| crystal | symmetry | case | theory | remark | result |
|---|---|---|---|---|---|
| MgMnW2O8 (magnesium manganese tungsten oxide) | P-1 | superlattice period 2 + 2 | DFT (PBEsol) | not the ground state; doubtful | electron effective mass 4.13 electron masses |
| Sc2TaNbN4 | R3m | 1 + 1 superlattice | PBEsol+DMFT | - | largest lasting moment of a d shell in the paramagnet 0.000 μB; largest instantaneous moment of a d shell 1.569 μB |